clean Si(100)-p(2×2) surface with asymmetric dimers, O atom (bonded to H and C) of intact adsorbed phenol, 0.85 nm⁻² coverage by HSE06 ΔSCF on r2SCAN+rVV10 geometries → core-level O 1s binding energy (from the vacuum level of the adsorbate-free surface, calibrated to one measured line) 538.30 eV
AlN(10-10) with one OH adsorbed at each top-layer Al site and one H at each top-layer N site, surface O atom (bonded to H and Al, and to Ti of the adsorbate; donating an H bond to O; level with the adsorbate-free surface's top heavy atom; one of 2 alike) beside intact adsorbed TiCl4, 1.08 nm⁻² coverage by r2SCAN ΔSCF on r2SCAN+rVV10 geometries (remark: its lab check passed, but had no case like this; the surface is metastable, as it has a lower form) → core-level O 1s binding energy (from the vacuum level of the adsorbate-free surface, calibrated to one measured line) 536.90 eV
a-SiO2 capped with 2.1 trimethylsiloxy and 2.1 OH groups per nm², O atom (in C2H4O; bonded to C, and to Si of the surface) of reacted MeCHO (turned into C3H7O (with CH3 from the slab, on Si)), 0.69 nm⁻² coverage by HSE06 ΔSCF on r2SCAN+rVV10 geometries (remark: its lab check passed, but had no case like this; one small patch, and a learned potential made the glass; the surface is metastable, as it has a lower form; other products may be lower) → core-level O 1s binding energy (from the vacuum level of the adsorbate-free surface, calibrated to one measured line) 536.54 eV, core-level O 1s binding-energy shift (relative to the substrate's own line) -1.00 eV
hydroxyl-covered anatase TiO2(001) with a terminal OH density of 4.7 × 10¹⁴ cm⁻², surface O atom (bonded to H and Ti, and to Ti of the adsorbate; donating an H bond to O; 0.1 Å above the adsorbate-free surface's top heavy atom) beside reacted Ti(NMe2)4 (turned into C8H25N4Ti (with H from the slab, on O)), 0.78 nm⁻² coverage by PBEsol ΔSCF on r2SCAN+rVV10 geometries (remark: its lab check passed, but had no case like this; the real surface's full reconstruction is left out; other products may be lower) → core-level O 1s binding energy (from the vacuum level of the adsorbate-free surface, calibrated to one measured line) 536.31 eV, core-level O 1s binding-energy shift (relative to the substrate's own line) 0.62 eV
clean (0001) surface of cobalt, O atom (bonded to 2 H, and to Co of the surface) of intact adsorbed H2O, 1.19 nm⁻² coverage by RPBE ΔSCF on r2SCAN+rVV10 geometries → core-level O 1s binding energy (from the Fermi level, calibrated to one measured line) 533.22 eV
hydroxylated β-Ga2O3(010) (5.8 terminal OH/nm², 5.8 bridging OH/nm²), surface O atom (bonded to Ga, and to W of the adsorbate; 0.3 Å below the adsorbate-free surface's top heavy atom) beside the adsorbed product of the step O-H* + WF6 → O-WF5* + HF, 0.73 nm⁻² coverage by PBEsol ΔSCF on r2SCAN+rVV10 geometries (remark: its lab check passed, but had no case like this; the product may have lower forms) → core-level O 1s binding energy (from the vacuum level of the adsorbate-free surface, calibrated to one measured line) 536.90 eV, core-level O 1s binding-energy shift (relative to the substrate's own line) 1.13 eV
monoclinic HfO2(001) hydroxylated to 7.6 bridged OH groups/nm², surface O atom (bonded to Mo of the adsorbate; 4.3 Å above the adsorbate-free surface's top heavy atom) beside reacted MoF6 (split into F5MoO (with O from the slab, on Hf) and F (on Hf)), 0.95 nm⁻² coverage by HSE06 ΔSCF on r2SCAN+rVV10 geometries (remark: its lab check passed, but had no case like this; other products may be lower; less sure, as electrons probably drifted into a level that the hole pulls down) → core-level O 1s binding energy (from the vacuum level of the adsorbate-free surface, calibrated to one measured line) 537.76 eV, core-level O 1s binding-energy shift (relative to the substrate's own line) 2.45 eV
hydroxylated ZnO(10-10) surface of wurtzite with 3.0 terminal OH, 3.0 bridging OH and 3.0 H2O molecules per nm², surface O atom (bonded to Zn, and to Si of the adsorbate; accepting 2 H bonds from O; 0.1 Å above the adsorbate-free surface's top heavy atom) beside the adsorbed product of the step O-H* + Si2Cl6 → O-Si(SiCl3)Cl2* + HCl (SiCl3 = trichlorosilyl), 0.75 nm⁻² coverage by PBEsol ΔSCF on r2SCAN+rVV10 geometries (remark: its lab check passed, but had no case like this; the product may have lower forms) → core-level O 1s binding energy (from the vacuum level of the adsorbate-free surface, calibrated to one measured line) 535.72 eV, core-level O 1s binding-energy shift (relative to the substrate's own line) 0.67 eV
distorted cubic TaN(100) without adsorbates, O atom (bonded to 2 O) of intact adsorbed O3, 0.65 nm⁻² coverage by RPBE ΔSCF on r2SCAN+rVV10 geometries (remark: its lab check passed, but had no case like this; the thin slab distorts; the surface is metastable, as it has a lower form; the slab is probably too thin, so it may be 0.4 eV off; at best metastable, as a reacted form is lower) → core-level O 1s binding energy (from the Fermi level, calibrated to one measured line) 532.40 eV
Cu2O(111) (clean surface), surface O atom (bonded to H and 3 Cu; 0.3 Å below the adsorbate-free surface's top heavy atom) beside reacted hexafluoroacetylacetone (enol) (split into C5HF6O2 (on Cu) and H (on O)), 0.81 nm⁻² coverage by PBEsol ΔSCF on r2SCAN+rVV10 geometries (remark: its lab check passed, but had no case like this; another termination may be more stable; the surface is metastable, as it has a lower form; includes a rearrangement of the slab; other products may be lower) → core-level O 1s binding energy (from the vacuum level of the adsorbate-free surface, calibrated to one measured line) 537.93 eV, core-level O 1s binding-energy shift (relative to the substrate's own line) 1.92 eV
bare Ge(100), with buckled dimers (p(2×2)), O atom (bonded to C) of intact adsorbed CO, coverage 0.78 per nm² by HSE06 ΔSCF on r2SCAN+rVV10 geometries (remark: less sure, as electrons probably drifted into a level that the hole pulls down) → core-level O 1s binding energy (from the vacuum level of the adsorbate-free surface, calibrated to one measured line) 538.43 eV
clean (0001) surface of ruthenium, O atom (bonded to C) of intact adsorbed Co(CO)3(NO), 0.99 nm⁻² coverage by PBEsol ΔSCF on r2SCAN+rVV10 geometries (remark: its lab check passed, but had no case like this; partly dissociated, with a bond stretched by over 18%; a charge-transfer final state, so the main line may lie higher) → core-level O 1s binding energy (from the Fermi level, calibrated to one measured line) 532.44 eV
amorphous Ta2O5 with 4.7 OH per nm², surface O atom (bonded to 2 Ta, and to Al of the adsorbate; 1.9 Å below the adsorbate-free surface's top heavy atom) beside the adsorbed product of the step O-H* + AlCl3 → O-AlCl2* + HCl, coverage 0.79 per nm² by HSE06 ΔSCF on r2SCAN+rVV10 geometries (remark: its lab check passed, but had no case like this; one small patch, and a learned potential made the glass; the surface is metastable, as it has a lower form; the product may have lower forms) → core-level O 1s binding energy (from the vacuum level of the adsorbate-free surface, calibrated to one measured line) 535.28 eV, core-level O 1s binding-energy shift (relative to the substrate's own line) -0.03 eV
hydroxyl-terminated hexagonal La2O3(0001) with a surface OH density of 10.0 nm⁻², surface O atom (bonded to 3 La, and to Al of the adsorbate; 0.3 Å below the adsorbate-free surface's top heavy atom) beside the adsorbed product of the step O-H* + AlCl3 → O-AlCl2* + HCl, 0.83 nm⁻² coverage by PBEsol ΔSCF on r2SCAN+rVV10 geometries (remark: its lab check passed, but had no case like this; one of several forms of this termination; the surface is metastable, as it has a lower form; the product may have lower forms; a little less sure, as it converged slowly) → core-level O 1s binding energy (from the vacuum level of the adsorbate-free surface, calibrated to one measured line) 533.05 eV